Within DFT (r2SCAN), cubic Ta (space group Im-3m, No. 229) (remark: metallic, and in good metals electrons carry most of the heat) is found to have an electronic thermal conductivity κe at 300 K estimated using the Wiedemann-Franz law of 51 W m⁻¹ K⁻¹, a B/G of 3.07, a longitudinal speed of sound of 4.19 km/s, a transverse sound velocity of 2.00 km/s, an average sound velocity of 2.25 km/s, a Debye temperature θD of 255 K and a glass limit of κ_lat of 0.66 W m⁻¹ K⁻¹. When Ta (Im-3m) is measured, the longitudinal speed of sound is 4.1 km/s (polycrystal, 293 K), the transverse speed of sound is 2090 m/s (isotropic, derived from tabulated elastic moduli) and the Debye temperature is 240 K (bcc).

Within DFT (r2SCAN), trigonal V6C5 (remark: metallic, and in good metals electrons carry most of the heat) is found to have a PBEsol Wiedemann-Franz electronic thermal conductivity κel at 300 K of 13 W m⁻¹ K⁻¹, a B/G of 1.35, a longitudinal speed of sound of 9.36 km/s, a transverse sound velocity of 5.71 km/s, an average sound velocity of 6.31 km/s, a Debye temperature θD of 881 K and a glass limit of κ_lat of 2.5 W m⁻¹ K⁻¹.